DFT results

WC run on SnIn2S in I-42d, no. 122, +1.5% biaxial strain in the (001) plane finished: E_strain = 1.978 meV per atom, average in-plane stress (tensile positive) = 0.661 GPa
hybrid DFT (HSE06) run on AsTe in Fm-3m, +1.2% shear strain between [001] and [110] (remark: doubtful: the k-mesh, or the interpolation on it, may be too coarse) finished: E_strain = 0.029 meV per atom, shear stress σs = 0.112 GPa
BEEF-vdW run on Cu4CoNb in F-43m, no. 216, -1.5% biaxial strain in the (001) plane finished: E_strain = 5.583 meV per atom, average in-plane stress (tensile positive) = -4.579 GPa
DFT (r2SCAN) run on Mg2PN3 in Cmc21, -1.2% uniaxial strain along [010] finished: E_strain = 1.124 meV per atom, axial stress under uniaxial loading (tensile positive) = -2.662 GPa